First-principles data

We ran r2SCAN, against HSE06's band edges on an O monovacancy in calcium ferrite-type CaAl2O4 and found that its oxygen vacancy donor level below the conduction band minimum is 2.47 eV and its ionisation energy of the defect's deepest level with respect to the closer band edge is 3.17 eV.